(010)-oriented wurtz-stannite HgCu$_2$SiSe$_4$ surface, top layer 2 Se, then 2 Cu / DFT (r2SCAN) / surface energy γ 0.18 J m⁻²